First-principles data

Compound	Symmetry	Case	Functional	Remark	Result	lab value
Pd$_6$AgBi	P4/mmm, no. 123	neutral Ag-on-Bi antisite defect, 32-atom cell, μ$_i$ = μ$_i$(pure element)	r2SCAN+SOC	doubtful: it includes the strain energy of another functional's geometry	formation enthalpy 0.9 eV	-
ordered PtS$_{1.6}$Se$_{0.4}$	P$\bar{3}$m1, no. 164	S-site P (site 1 of 4), on 1 of 24 sublattice sites	r2SCAN+D3(BJ)	-	unit-cell parameter a 3.594 angstrom; cell parameter along the c axis 25.11 angstrom; mean dopant-site bond length (CN = 3) 2.358 angstrom; change in average atomic volume -1.739 %	-
LiGaSi	F-43m	(110) surface, 22.6 Å film	TM	doubtful: it includes the strain energy of another functional's geometry	surface energy 1.0 J/m²	-
(010) CaBiO$_2$Cl surface	P2$_1$/m, no. 11	10.2-Å-thick slab	DFT (LDA)	doubtful: it includes the strain energy of another functional's geometry	surface energy 0.7 J/m²	-
BaH4O2Br2	C2/c	N substituting for O, 1 in 16	DFT-HSE06	-	substitution energy E$_{sub}$ 4.5 eV	-
HfTa$_2$Si$_2$	P4/mbm, no. 127	neutral Ta vacancy, supercell of 30 atoms	HISS	-	D(E) averaged from about 0.4 eV below to about 0.4 eV above E$_F$ 0.229 states/eV per atom	-
NbCoNiAl	F$\bar{4}$3m, no. 216	-	PBEsol+DMFT	-	largest long-lived d-shell local moment in the paramagnetic state 0.478 Bohr magnetons; max. d-shell μ$_{inst}$ 1.720 Bohr magnetons; quasiparticle mass renormalization 1.570	-
Sc$_3$Cu$_7$Zn$_2$	R$\bar{3}$m, no. 166	-	DFT (LDA)	doubtful: it includes the strain energy of another functional's geometry	formation energy -0.2 eV per atom	-
(11$\bar{2}$0) HgAlSCl surface	P3m1, no. 156	9.1-Å-thick slab	DFT-PBEsol	-	surface energy 0.2 J/m²	-
ordered Ta$_{0.5}$Nb$_{0.5}$Co$_4$Al	P3m1, no. 156	neutral Co-on-Al antisite defect (next to 3 Al, 12 Co and 1 Nb), 36-atom cell, μ$_i$ = μ$_i$(pure element)	DFT-PBEsol	-	formation enthalpy 1.2 eV	-
TaSnSe$_4$	C2/m, no. 12	-	DFT-r2SCAN	doubtful: it includes the strain energy of another functional's geometry	formation energy -0.6 eV per atom	-
NbMo2	I4/mmm	(110) surface, 13.4 Å film	DFT-r2SCAN	-	vacuum work function 4.5 eV	-
discandium trisulfide (Sc$_2$S$_3$)	R$\bar{3}$c, no. 167	(10$\bar{1}$0) surface, 5.5-Å-thick slab	r2SCAN+rVV10	-	calculated band gap E$_g$ 2.2 eV	bulk Sc2S3 (Fddd): band gap 2.78 eV
(11$\bar{2}$0) TiMo$_2$SiC$_4$ surface	P3m1, no. 156	8.3-Å-thick slab	EV93	-	conduction band minimum below the vacuum level 3.6 eV	-
(100) SrMgPt$_2$Zn surface	I$\bar{4}$m2, no. 119	8.3-Å-thick slab	rMS-RPBEl	-	D(E) averaged from about 0.2 eV below to about 0.2 eV above E$_F$ 0.501 states/eV per atom	-
PdGa$_4$Al	I4/mcm, no. 140	-	DFT-r2SCAN	-	formation energy -0.3 eV per atom	-
iron(III) titanate (Fe$_2$TiO$_5$)	C2/c, no. 15	Fe-site Co, on 1 of 8 sublattice sites	r2SCAN+rVV10	doubtful: it includes the strain energy of another functional's geometry	substitution energy E$_{sub}$ 1.5 eV	-
(010) ordered In$_{0.25}$Al$_{0.75}$As$_{0.75}$Sb$_{0.25}$ surface	Cm, no. 8	8.3-Å-thick slab	mBEEF	doubtful: it includes the strain energy of another functional's geometry	surface energy 0.7 J/m²	-
ZrCoSi	Pnma, no. 62	-	rev-vdW-DF2	doubtful: it includes the strain energy of another functional's geometry	formation energy -0.9 eV per atom	-
ordered Zr$_{0.5}$Ti$_{0.5}$Se$_2$	P2/m, no. 10	Se-site Cl (next to 1 Ti and 2 Zr), on 1 of 16 sublattice sites	PET-OMat-S (machine-learned potential)	doubtful: it includes the strain energy of another functional's geometry	substitution energy E$_{sub}$ -1.1 eV	-
LuRhSn	P31m, no. 157	neutral Lu-on-Rh antisite defect (next to 6 Lu and 3 Sn), 27-atom cell, μ$_i$ = μ$_i$(pure element)	optB88-vdW	doubtful: it includes the strain energy of another functional's geometry	formation enthalpy 2.9 eV	-
Y$_2$Sb	I4/mmm, no. 139	-	DFT-r2SCAN	-	unit-cell parameter a 4.446 angstrom; cell parameter along the c axis 17.03 angstrom; density 5.912 g cm⁻³; average nearest-neighbor distance 3.131 angstrom; closest atom–atom distance 3.124 angstrom	-
HfTiGe	P4/nmm	Nb substituting for Hf, 1 in 8	DFT-PBEsol	-	D(E) averaged from about 0.4 eV below to about 0.4 eV above E$_F$ 0.738 states/eV per atom	-
Ba$_3$SrNb$_2$O$_9$	P$\bar{3}$m1, no. 164	O-site H (6-fold site), on 1 of 18 sublattice sites	mBEEF	-	max. atomic spin moment m$_s$ 0.200 Bohr magnetons	-
TaSn2	P6222	(11-20) surface, 8.9 Å film	DFT-HSE06	-	calculated band gap E$_g$ 0.0 eV	-
MgY4Zn2Al	R-3m	(10-10) surface, 4.4 Å film	DFT-PBEsol	-	vacuum work function 3.3 eV	-
(010) Sc$_4$ZrN$_5$ surface	Immm, no. 71	8.9-Å-thick slab	r2SCAN+SOC	-	vacuum work function 2.3 eV	-
La4Pd2Ag5	P2/m	-	DFT-PBEsol	-	calculated band gap E$_g$ 0.0 eV	-
Ca$_5$N$_2$SeS	Cm, no. 8	-	DFT-HSE06	-	density 2.939 g cm⁻³; average nearest-neighbor distance 2.484 angstrom; average distance between Se and its 7 nearest neighbours 2.962 angstrom; average distance between S and its 7 nearest neighbours 2.915 angstrom	-
RhZn$_8$	I4/mmm, no. 139	-	DFT-r2SCAN	-	unit-cell parameter a 8.183 angstrom; cell parameter along the c axis 3.705 angstrom; density 8.380 g cm⁻³; average nearest-neighbor distance 2.666 angstrom; closest atom–atom distance 2.663 angstrom	-
Al5B20C2N23	P1	far pair	DFT-r2SCAN	-	unit-cell parameter a 6.544 angstrom; unit-cell parameter b 8.038 angstrom; cell parameter along the c axis 8.032 angstrom; minimum C–C separation 3.578 angstrom	-
BaAg2GaGe	P4/nmm	(100) surface, 6.8 Å film	DFT-r2SCAN	-	average nearest-neighbor distance 2.757 angstrom; height difference between the highest and lowest nuclei in the film 4.846 angstrom; closest atom–atom distance 2.531 angstrom	-